DFT results

According to HSE06, Ta2CrCo3 (R-3m, no. 166) has a DOS within ~0.4 eV of EF of 0.549 states/eV per atom, a polycrystalline shear modulus in the Voigt-Reuss-Hill approximation of 135.4 GPa, a Young's modulus E in the Hill approximation of 348.7 GPa, a C11 of 467.6 GPa, a C12 of 153.7 GPa and a C13 of 178.9 GPa.
According to HSE06, BaSr2Cu3O6 (C2/m, no. 12) has a DOS within ~0.4 eV of EF of 0.148 states/eV per atom and a mixing enthalpy with respect to P4/mmm SrCuO2 and P4/mmm BaCuO2 of 13.06 meV per atom.